Simulation summary

According to CCSD(T)//PBE0-D3(BJ), the gas-phase reaction SiHF3 → SiF3 + H (remark: not checked against measurements) has a reaction enthalpy at 298 K of 422.7 kJ/mol.
According to LAK on r2SCAN geometries, an O atom (bonded to 3 In and 1 Ga; 3.32 Å from the defect) at interstitial H (charge -1; as H on metal; nearest metals In at 1.8 Å, In at 1.9 Å, Ga at 3.1 Å, Ga at 3.3 Å and In at 3.3 Å) in amorphous phase of In-Ga-Zn-O with 10:1:1 cation stoichiometry (remark: such values missed their lab check; a learned potential made the glass; usually not the lowest form at this charge; includes a lasting rearrangement of the glass) has a quadrupole coupling C_Q of ¹⁷O of -2.43 MHz.